Simulation summary

[HSE06 ΔSCF on r²SCAN geometries] cubic Y2O3 (Ia-3), O self-interstitial (O_i), charge 0, atom: Y with 7 O at 2.25 to 2.43 Å, 2.4 Å from the defect (remark: such values missed their lab check, which had only other elements): Y 3d core-level shift relative to the same site in the perfect crystal = 0.21 eV, Y 3d core-level binding energy shift relative to the average over Y sites in the perfect crystal = 0.18 eV